Li$_2$SiSeS$_2$ (#9) was studied in PBEsol+D3(BJ) (remark: doubtful: it includes the strain energy of another functional's geometry), where its ΔH$_{mix}$ relative to Li$_2$SiSe$_3$ (Cc) and Li$_2$SiS$_3$ (Cc) equals -8.016 meV/atom.